| Crystal | Space group | Case | Theory | Electron affinity [eV] |
|---|---|---|---|---|
| AlH<sub>3</sub> | Pnnm | (0 0 1) surface, d<sub>slab</sub> = 8.6 Å | GGA-PBEsol | 3.58 |
| ZrNCl | - | sheet | GGA-PBEsol | 4.73 |